Simulation summary

Within WC, PdGeS (Pca2$_1$, #29) (-0.75% isotropic strain within the (010) plane) is found to have a calculated smallest direct gap of 0.682 eV.
Within r²SCAN, VCa$_2$O$_4$ (Pbam, #55) (ferromagnetic order) (remark: doubtful) is found to have an average electron effective mass of 4.51 m_e.
Within GGA-PBEsol, Au$_2$Rh$_2$Pb$_4$CN (I4/mmm, #139) is found to have a volume of 20.2 Å^3/atom.
GdTlSe2 (R-3m) was studied in HSE, where its largest atomic spin magnetic moment equals 6.873 μB.
Within rev-vdW-DF2, sulfur dioxide (SO$_2$) (Aea2, #41) (under 6 GPa) is found to have a harmonic mean of the directional hole effective masses of 1.430 m_e.
C$_{20}$H$_{20}$F$_6$O$_4$PS$_{12}$ (P-1, #2) (+1.5% uniaxial deformation along [010], cell otherwise fixed) was studied in rVV10, where its density of states N(E) averaged over approximately E$_F$ ± 0.4 eV equals 0.069 states/eV per atom.
Ru6HfGe4 (P-6m2) was studied in GGA-PBEsol, where its calculated VBM–CBM gap equals 0.00 eV.
Within GGA-PBEsol, IrRuGa$_2$ (Fm-3m, #225) is found to have a volume of 13.5 Å^3/atom.
Cs2AuP (Cmcm) was studied in r²SCAN, where its average electron effective mass equals 0.41 m_e.
Within HSE06+D3(BJ), orpiment (arsenic trisulfide) is found to have a calculated smallest direct gap of 3.008 eV. In experiments on As2S3 (phase not stated), the smallest direct gap is 2.9 eV (single crystal, 10 K, strong direct-transition edge, optical absorption).
Within PET-OMat-S (machine-learned potential), RuPt3Ni4Ge4 (P3m1) (remark: doubtful: it relaxed to a cell whose proportions differ from the given one's by over 8%) is found to have a B$_0$ of 132 GPa.
Within GGA-PBEsol, FeCo3Zn4 (P4/mmm) (+3% biaxial strain in the (001) plane, other dimensions held) is found to have a density of states N(E) averaged over approximately E$_F$ ± 0.2 eV of 1.425 states/eV per atom, a spin polarization near the Fermi level of -79.67 %, a largest atomic spin magnetic moment of 2.460 μB, a strain energy per atom of 21.39 meV atom⁻¹ and a mean biaxial stress (tension positive) of 9.354 GPa.
Within MS-B86bl, MoSrPO$_2$ (P4/mmm, #123) (under 4 GPa) is found to have a volume of 15.5 Å^3/atom.
Within r²SCAN+D3(BJ), In$_2$S$_2$Se (R-3m, #166) is found to have a calculated VBM–CBM gap of 0.68 eV.
Within GGA-PBEsol, ZnPb$_2$S$_3$ (Amm2, #38) is found to have a volume of 22.9 Å^3/atom.
Zr6MnAu (Pmmm) was studied in MACE-MPA-0 (machine-learned potential), where its configurational energy (I4/mmm ordering taken as zero) equals -12.01 meV atom⁻¹.
GaPd$_2$Zr (P6$_3$/mmc, #194) was studied in r²SCAN, where its formation energy from the elements equals -0.80 eV/atom.
Within r²SCAN+rVV10+SOC, Si$_4$H$_8$N$_2$S$_2$ (C2/c, #15) is found to have an average electron effective mass of 1.19 m_e.
Hf2TiSe6 (C2/m) was studied in r²SCAN+rVV10, where its volume equals 24.9 Å^3/atom.
Within HSE, ordered CdSe$_{0.5}$Te$_{0.5}$ (R3m, #160) (cell parameters taken from Hg$_2$SeTe) is found to have a calculated smallest direct gap of 1.048 eV.
Ta$_7$Ti (P4/mmm, #123) (cell parameters taken from TiW$_7$) was studied in r²SCAN, where its mean distance to the closest neighbouring atom equals 2.741 angstrom and its average distance from the Ta site to its 8 nearest neighbors equals 2.743 angstrom.
Within GGA-PBEsol, Na$_2$CsAs (Fm-3m, #225) (remark: doubtful) is found to have a low-frequency dielectric constant of 33.9.
Within r²SCAN, Al$_8$Cu$_4$Np (I4/mmm, #139) (+4.5% biaxial (001) strain at constant perpendicular cell length) is found to have a density of states N(E) averaged over approximately E$_F$ ± 0.4 eV of 0.449 states/eV per atom, a spin polarization near the Fermi level of 38.10 %, a strain energy per atom of 48.78 meV atom⁻¹ and a mean biaxial stress (tension positive) of 10.25 GPa.
Within MS1, InCa$_3$NSb$_2$ (Immm, #71) is found to have a formation energy from the elements of -0.78 eV/atom.